First-principles data

| Crystal | Case | Functional | Remark | Result |
|---|---|---|---|---|
| one F atom replacing one O atom in a-InGaZnO4 at a reduced density of 4.75 g/cm³ | threefold O site in the pristine host, with Ga at 1.83 Å, Zn at 2.00 Å and In at 2.06 Å | DD-PBE0 | a learned potential made the glass; not checked against measurements; one site in one model; includes a lasting rearrangement of the glass | transition level below conduction band (+1/-1) 0.50 eV |
| a-In–Ga–Zn–O with cation ratio In:Ga:Zn = 3:1:1 | Zn atom (bonded to 4 O at 1.90 to 2.13 Å), quenched, defect-free, sample ID 3 | LAK on r²SCAN geometries | such values missed their lab check; a learned potential made the glass; the sign means little, as η is near 1 | quadrupole coupling C_Q of ⁶⁷Zn 33.3 MHz |
| clean W(110) | reaction WCl5 → WCl4* + Cl* at a full inhibitor layer of (dimethylamino)trimethylsilane (bound by SiMe3(NMe2) → SiC5H14N* + ½ H2; 2.0 per nm²), less one molecule per cell,, cell footprint 1.48 nm² | r²SCAN+rVV10 | not checked against measurements; from a constrained structure, not a true saddle | transition-state energy (relative to the separated reactants) -6.58 eV; activation barrier (from the adsorbed state) 0.13 eV |
| the aqueous cleavage of the Ge-O bond of Ge(OGeH3)(OH)2-OGeH3 (a cluster model of GeO2) by water | 3 further explicit waters, in pure water, associative path | ωB97M-V/SMD//B3LYP-D4 | this method missed its lab check | electronic energy of the reactant complex relative to the separated reactants -46.4 kJ/mol; electronic energy of the first transition state relative to the separated reactants (Ge-O forms) -25.7 kJ/mol; electronic energy of the first intermediate relative to the separated reactants (adduct) -28.5 kJ/mol; electronic energy of the second transition state relative to the separated reactants (2 H transfers) 5.4 kJ/mol; electronic energy of the second intermediate relative to the separated reactants (adduct) -0.3 kJ/mol; electronic energy of the third transition state relative to the separated reactants (H transfer) 7.4 kJ/mol |
| Sn-doped 4H-SiC (P6₃mc, 0.781% of Si sites substituted, 3.8×10²⁰ cm⁻³) | neutral dopant in a periodic supercell, hexagonal site with 4 C neighbors, undoped r2SCAN lattice parameters, 3m site symmetry, without SOC | r2SCAN | not checked against measurements; another form is close in energy, and other methods may prefer it | band velocity relative to the undoped band's (corrected for the array's band folding, conduction band, at the level that one electron per dopant would reach) 0.99; spectral weight kept by the unfolded band (conduction band, at the level that one electron per dopant would reach) 98 %; share of the band on Sn (conduction band, at the level that one electron per dopant would reach) 0.6 %; share of the band on the replaced atom before doping (conduction band, at the level that one electron per dopant would reach) 0.6 % |
| perovskite polymorph of CaZrO3 | single-domain P-1 film, (110) orientation, biaxial strain of 0%, a ≤ b in pseudocubic notation, fixed cell at 0 K | LDA | not checked against measurements | mean static permittivity 39.8; static permittivity normal to the film 47.6; static permittivity along a 62.0; static permittivity along b 28.6; static permittivity along c 28.7 |
| the second transition state in the aqueous oxidation of the Si-Si bond of Si(GeH3)2(OH)-SiH3 (a cluster model of SiGe) by H2O2 | 3 further explicit waters, etchant at 1 mol/L, multistep oxidation; at this point: Si-O forms, Si-Si breaks, O-O breaks and H transfer | B3LYP-D4/C-PCM | - | Si-Si distance (bond to the leaving group) 2.417 Å; magnitude of the imaginary frequency 444 cm-1 |
| reaction TiCp2* → Ti(cyclo[CCHCHCHCH])(Cp)* + H* on Al-terminated Al3Ti(110) | - | r²SCAN+rVV10//rev-vdW-DF2 | this method puts whole depositions too far uphill; a bond is so stretched that an adsorbate may be little more than its pieces | reaction energy (each species adsorbed separately) -0.37 eV |
| gas-phase reaction Co(acac)(C4H6) → Co(acac) + butadiene | C4H6: butadiene, acac: acetylacetonato | a collision-limit estimate on ωB97M(2)//PBE0-D3(BJ) | not checked against measurements; a ground state's spin is unsure | log10 of an upper bound on the high-pressure rate constant in s⁻¹ (200 °C) -4.4; log10 of an upper bound on the high-pressure rate constant in s⁻¹ (300 °C) -0.3; log10 of an upper bound on the high-pressure rate constant in s⁻¹ (400 °C) 2.6 |
| gas-phase reaction SiCl(CH3)3 + Si(OCH3)(OSiH3)3 → Si(CH3)3(OSi(OSiH3)3) + CH3Cl | second reactant: a molecular model of a methoxy group; surface modeled: silica | PW6B95-D3(BJ)//ωB97X-D3(BJ) | not checked against measurements | reaction enthalpy at 298 K -43.9 kJ/mol |
| reaction of the GaN model cluster Ga(OH)2(H2O)-NHGa(OH)2(H2O) with HF2⁻ and NH4⁺ in water that breaks the Ga–N bond | with 3 extra waters treated explicitly, 1 mol L⁻¹ preassembled etchant, metal first coordinates the incoming group | LC-ωPBE-D3(BJ)/SMD//B3LYP-D4 | this method missed its lab check; the change with temperature is unreliable; the metal has fewer neighbors than in many solids, so may react far more easily than its film; the metal may hold too few waters; ωB97M-V's barriers on metals are below measured ones; forms with a further bridge, which can be much lower, were left out | log10 of the Eyring rate per bond in s⁻¹ (80 °C, 1 mol/L of preassociated etchant) 3.8 |
| the second intermediate in the aqueous cleavage of the Si-N bond of Si(NH2)2F-NHSiH3 (a cluster model of silicon nitride) by water (helped by H2SO4) | 3 further explicit waters, etchant at 1 mol/L, its parts already together, associative path; at this point: adduct | B3LYP-D4/C-PCM | - | Si-N distance (bond to the leaving group) 1.697 Å; Si-O distance (new bond) 1.784 Å; angle between the new bond and the bond to the leaving group 96 degrees |